First-principles data

[r²SCAN+U] Cl₆KPuU (space group P3̄1c): K-site Vzz = 0.27 ×10²¹ V/m², EFG asymmetry parameter η at the K site = 0.00, modulus of the potassium nuclear quadrupole coupling e²Qq/h = 0.395 MHz, highest zero-field quadrupole resonance frequency of the K nuclei = 0.197 MHz, Cl-site Vzz = -3.23 ×10²¹ V/m², EFG asymmetry parameter η at the Cl site = 0.31
[DFT (r2SCAN)] CuIn₄Mg₅ (space group P4/mmm): Cu-site Vzz = 2.03 ×10²¹ V/m², EFG asymmetry parameter η at the Cu site = 0.00, modulus of the copper nuclear quadrupole coupling e²Qq/h = 10.8 MHz, highest zero-field quadrupole resonance frequency of the Cu nuclei = 5.41 MHz
[DFT (r2SCAN)] ordered Pd₇Sb₀.₅As₀.₅ (space group Amm2): Sb-site Vzz = -1.44 ×10²¹ V/m², EFG asymmetry parameter η at the Sb site = 0.25, modulus of the antimony nuclear quadrupole coupling e²Qq/h = 18.9 MHz, highest zero-field quadrupole resonance frequency of the Sb nuclei = 5.61 MHz, As-site Vzz = 1.72 ×10²¹ V/m², EFG asymmetry parameter η at the As site = 0.53
[DFT (r2SCAN)] Au₄Mg₂SnY (space group R3̄m): Sn-site Vzz = 7.02 ×10²¹ V/m², EFG asymmetry parameter η at the Sn site = 0.00
[DFT (r2SCAN)] S₅SiY₂ (space group P2₁/c): Si-site Vzz = -2.22 ×10²¹ V/m², EFG asymmetry parameter η at the Si site = 0.83
[DFT (r2SCAN)] Zr4CBi2N (space group P-3m1): C-site Vzz = 0.14 ×10²¹ V/m², EFG asymmetry parameter η at the C site = 0.00, Bi-site Vzz = -44.2 ×10²¹ V/m², EFG asymmetry parameter η at the Bi site = 0.00, modulus of the bismuth nuclear quadrupole coupling e²Qq/h = 451 MHz, highest zero-field quadrupole resonance frequency of the Bi nuclei = 75.2 MHz
[DFT (r2SCAN)] NiPdSn (space group P2₁/m): Ni-site Vzz = 0.81 ×10²¹ V/m², EFG asymmetry parameter η at the Ni site = 0.60, modulus of the nickel nuclear quadrupole coupling e²Qq/h = 3.16 MHz, highest zero-field quadrupole resonance frequency of the Ni nuclei = 1.67 MHz, Pd-site Vzz = -6.76 ×10²¹ V/m², EFG asymmetry parameter η at the Pd site = 0.36
[DFT (r2SCAN)] Ca₃O₇Zr₂ (space group Cmcm): Zr-site Vzz = 3.62 ×10²¹ V/m², EFG asymmetry parameter η at the Zr site = 0.64, modulus of the zirconium nuclear quadrupole coupling e²Qq/h = 15.4 MHz, highest zero-field quadrupole resonance frequency of the Zr nuclei = 4.33 MHz
[DFT (r2SCAN)] CaCo₄La₈ (space group C2/m): Ca-site Vzz = -0.96 ×10²¹ V/m², EFG asymmetry parameter η at the Ca site = 0.10, modulus of the calcium nuclear quadrupole coupling e²Qq/h = 0.948 MHz, highest zero-field quadrupole resonance frequency of the Ca nuclei = 0.203 MHz
[DFT (r2SCAN)] Ga₃IrSc₂ (space group P6₃/mmc): Sc-site Vzz = 0.82 ×10²¹ V/m², EFG asymmetry parameter η at the Sc site = 0.00, modulus of the scandium nuclear quadrupole coupling e²Qq/h = 4.37 MHz, highest zero-field quadrupole resonance frequency of the Sc nuclei = 0.936 MHz, Ga-site Vzz = -6.75 ×10²¹ V/m², EFG asymmetry parameter η at the Ga site = 0.14
[r²SCAN+U] pseudobrookite Fe₂O₅Ti: Fe-site Vzz = 4.44 ×10²¹ V/m², EFG asymmetry parameter η at the Fe site = 0.92, Ti-site Vzz = 2.26 ×10²¹ V/m², EFG asymmetry parameter η at the Ti site = 0.79, modulus of the titanium nuclear quadrupole coupling e²Qq/h = 13.5 MHz, highest zero-field quadrupole resonance frequency of the Ti nuclei = 2.70 MHz
[DFT (r2SCAN)] ordered Pt₃In₀.₅Ga₀.₅ (space group P4/mmm): In-site Vzz = 1.61 ×10²¹ V/m², EFG asymmetry parameter η at the In site = 0.00, modulus of the indium nuclear quadrupole coupling e²Qq/h = 30.0 MHz, highest zero-field quadrupole resonance frequency of the In nuclei = 5.01 MHz, Ga-site Vzz = -0.78 ×10²¹ V/m², EFG asymmetry parameter η at the Ga site = 0.00
[DFT (r2SCAN)] perovskite YGaO3 (space group Pnma): Y-site Vzz = -7.65 ×10²¹ V/m², EFG asymmetry parameter η at the Y site = 0.21, Ga-site Vzz = 1.72 ×10²¹ V/m², EFG asymmetry parameter η at the Ga site = 0.46, modulus of the gallium nuclear quadrupole coupling e²Qq/h = 7.10 MHz, highest zero-field quadrupole resonance frequency of the Ga nuclei = 3.67 MHz
[DFT (r2SCAN)] ScZrAuIn (space group P4mm): Sc-site Vzz = -0.25 ×10²¹ V/m², EFG asymmetry parameter η at the Sc site = 0.00, modulus of the scandium nuclear quadrupole coupling e²Qq/h = 1.33 MHz, highest zero-field quadrupole resonance frequency of the Sc nuclei = 0.284 MHz, Zr-site Vzz = 4.09 ×10²¹ V/m², EFG asymmetry parameter η at the Zr site = 0.00
[r²SCAN+rVV10] Br₇Cs₃Sn₂ (space group I4/mmm): Sn-site Vzz = -0.40 ×10²¹ V/m², EFG asymmetry parameter η at the Sn site = 0.00
[DFT (r2SCAN)] Sc5Ru6Al (space group Immm): Al-site Vzz = -0.34 ×10²¹ V/m², EFG asymmetry parameter η at the Al site = 0.54, modulus of the aluminum nuclear quadrupole coupling e²Qq/h = 1.20 MHz, highest zero-field quadrupole resonance frequency of the Al nuclei = 0.343 MHz